Formula & Space group & Method & Spin-splitting energy ΔE (VB) [meV] & Valence-band spin-splitting constant [eV Å] & Spin-splitting energy ΔE (CB) [meV] & Spin-splitting strength α in the conduction band [eV Å] \\
\hline
NaRhSe2 & P-3m1 & r²SCAN+SOC & 0.00 & 0.00 & 0.00 & 0.00 \\
Ba2PAt & R-3m & r²SCAN+SOC & 0.00 & 0.00 & 0.00 & 0.00 \\
Ca(H2PO4)2·H2O & P-1 & r²SCAN+SOC & 0.00 & 0.00 & 0.00 & 0.00 \\
C11H8N4 & P21/m & r²SCAN+SOC & 0.00 & 0.00 & 0.00 & 0.00 \\